Calculated properties

Q: What does r2SCAN with HSE06 band edges give for an Y atom occupying a Ca lattice site (YCa) in cubic Ca₂Ge (Fm3̄m)?
A: The transition level ε(0/1+) measured from the VBM is 1.01 eV and the transition level ε(0/1+) measured down from the CBM is 0.02 eV.

Q: What does r2SCAN with HSE06 band edges give for a Pd vacancy defect (VPd) in trigonal LaPdSbO₆ (P312) (remark: further charges may be stable)?
A: The transition level ε(4-/2-) measured from the VBM is 2.02 eV and the transition level ε(4-/2-) measured down from the CBM is 1.53 eV.